Simulation summary

[transition-state theory on rev-vdW-DF2 with r²SCAN+rVV10's prefactor] single Nb adatom on monolayer WSe2 (remark: the same calculation in r2SCAN+rVV10 missed its lab check on barriers; a closer site of lower spin may have been missed; the adatom is metastable, as it's lower once it enters or rearranges the surface): rate constant k_hop(25 °C) per path, easiest direction = 3100 s⁻¹, rate constant k_hop(100 °C) per path, easiest direction = 250000 s⁻¹, rate constant k_hop(250 °C) per path, easiest direction = 3.7e+07 s⁻¹, rate constant k_hop(400 °C) per path, easiest direction = 6e+08 s⁻¹